First-principles data

- Mg3N2 in Ia-3, Cu on Mg's site: r2SCAN with HSE06 band edges (remark: further charges may be stable) number of unpaired spins in charge state +1 2, number of unpaired spins in charge state 0 1, number of unpaired spins in charge state -1 0.00
- Fe2Al3Si3 in P2_1/c, neutral V_Fe defect, site 4e at 0.17 0.12 0.23, Fe-rich: DFT (r2SCAN) defect formation enthalpy ΔHf 2.0 eV
- BaMg2InGa in I4mm, (001) facet, terminated by Ba over Ga: DFT (r2SCAN) E_vac − EF 2.0 eV
- GaAl3N4 in P-43m, Mg_Al defect: r2SCAN with HSE06 band edges (remark: further charges may be stable) number of unpaired spins in charge state 0 1, number of unpaired spins in charge state -1 0.00
- Sn3O4 in P42/mbc, interstitial H, in the growth that favours it most: r2SCAN with HSE06 band edges ΔEf(q = +1) with the Fermi energy at the VBM 0.18 eV, ΔEf(q = 0) with the Fermi energy at the VBM 2.16 eV, ΔEf(q = -1) with the Fermi energy at the VBM 3.47 eV
- caesium nickel bromide in P6_3/mmc, (10-11) facet, terminated by 0.5 Br (out of 2 Br) over half a layer of Ni, 1.5 Br (out of 2 Br) and CsBr, from the bulk band edges: r2SCAN+U+rVV10 conduction band minimum below the vacuum level 4.3 eV
- B8 magnesium telluride, Li_i defect: hybrid DFT (HSE06) charge-state transition level (0/+) referenced to the VBM 1.50 eV, charge-state transition level (0/+) under the CBM 0.01 eV
- CaZnO2 in Pna2_1, Li_Ca defect: r2SCAN with HSE06 band edges (remark: further charges may be stable) charge-state transition level (-/0) referenced to the VBM 0.99 eV, charge-state transition level (-/0) under the CBM 2.85 eV
- PrRhIn5 in P4/mmm, single vanadium impurity atom: DFT (r2SCAN) (remark: it replaces Rh; with a chemical potential of -1.67 eV for the replaced atom) heat of solution ΔH_sol from the pure element 0.36 eV
- Zr5ZnSb3 in P6_3/mcm, (10-10) facet, terminated by Sb over Zr: DFT (r2SCAN) surface energy γ 1.2 J/m²
- Y2Mg17 in R-3m, (10-11) surface, ending in Mg over 2 Mg, Y, 2 Mg, Mg and Mg and, on the other side, ending in 2 Mg over Y, 2 Mg, Mg and Mg: DFT (r2SCAN) average surface energy of the two slab faces 0.82 J/m², mean surface stress (fxx + fyy)/2 (tension positive) 0.5 N/m
- monoclinic zirconium oxide, interstitial gallium diffusion, q = +1: CCSD(T) embedded in RPA+ (remark: this method missed its lab check) energy barrier to migration along [1 0 1] 2.76 eV
- Ho2Si4CN6 in P2_1/c, C_Si defect, site 4e at 0.5 0.52 0.25, in the growth that favours it most: r2SCAN with HSE06 band edges ΔEf(q = +2) with the Fermi energy at the VBM 1.88 eV, ΔEf(q = +1) with the Fermi energy at the VBM 2.96 eV, ΔEf(q = 0) with the Fermi energy at the VBM 3.71 eV, ΔEf(q = -1) with the Fermi energy at the VBM 7.76 eV, ΔEf(q = -2) with the Fermi energy at the VBM 11.33 eV
- two-layer pseudowollastonite (monocalcium silicate), neutral V_Ca defect, site 4c at 0.25 0.25 0, Ca-rich: DFT (r2SCAN) unrelaxed formation energy E_f 12.33 eV, change in total magnetic moment 2 μ_B
- zircon-type hafnium(IV) silicate, V_Si–H_i center: DFT (r2SCAN) (remark: v_Si(-4) may not be converged; v_Si can rearrange into a lower defect) E_bind (positive means attraction) for V_Si⁴⁻ + H_i⁺ -> (V_Si–H_i)³⁻ 3.85 eV
- C4H8Li2O8 in P-1, F_O defect, site 2i at 0.34 0.23 0.47: hybrid DFT (HSE06) charge-state transition level (-/+) referenced to the VBM 4.16 eV, charge-state transition level (-/+) under the CBM 2.29 eV